{"compound": "SnGeSc₂S₅", "space_group": "R3m", "method": "DFT (LDA)", "DOS within ~0.2 eV of EF [states/eV per atom]": 0.196}
{"compound": "Li₄CaSb₂", "space_group": "R3̄m", "method": "PET-OMAD-S (machine-learned potential)", "bulk elastic modulus [GPa]": 32}